First-principles data

With r2SCAN+rVV10, we obtain for Hg2SiTe4 (I-4, #82) (at 300 kelvin) a phonon frequency at which cumulative κ_lat reaches 50% of the total of 18 cm^-1 and a phonon frequency at which cumulative κ_lat reaches 90% of the total of 40 cm^-1. With r²SCAN, we obtain for luzonite (Cu3AsS4) (at 300 kelvin) a phonon frequency at which cumulative κ_lat reaches 50% of the total of 42 cm^-1 and a phonon frequency at which cumulative κ_lat reaches 90% of the total of 75 cm^-1. With r2SCAN+rVV10, we obtain for Cs2MnTe2 (Ibam) (at 300 K) a phonon frequency at which cumulative κ_lat reaches 50% of the total of 22 cm^-1 and a phonon frequency at which cumulative κ_lat reaches 90% of the total of 61 cm^-1. With r²SCAN, we obtain for cubic ZnO2 (at 600 kelvin) a phonon frequency at which cumulative κ_lat reaches 50% of the total of 79 cm^-1 and a phonon frequency at which cumulative κ_lat reaches 90% of the total of 224 cm^-1. With r²SCAN, we obtain for M'-LuTaO4 (P2/c) (at 600 K) a phonon frequency at which cumulative κ_lat reaches 50% of the total of 74 cm^-1 and a phonon frequency at which cumulative κ_lat reaches 90% of the total of 480 cm^-1. Calculations on marcasite-type OsP2 (at 600 kelvin) with r²SCAN yield a phonon frequency at which cumulative κ_lat reaches 50% of the total of 88 cm^-1 and a phonon frequency at which cumulative κ_lat reaches 90% of the total of 198 cm^-1. With r2SCAN+U, we obtain for PdNi2F8 (C2/m, #12) (at 300 kelvin) a phonon frequency at which cumulative κ_lat reaches 50% of the total of 53 cm^-1 and a phonon frequency at which cumulative κ_lat reaches 90% of the total of 148 cm^-1. With r²SCAN, we obtain for Na5Ho4Si4O16F (I-4) (at 300 K) a phonon frequency at which cumulative κ_lat reaches 50% of the total of 51 cm^-1 and a phonon frequency at which cumulative κ_lat reaches 90% of the total of 201 cm^-1.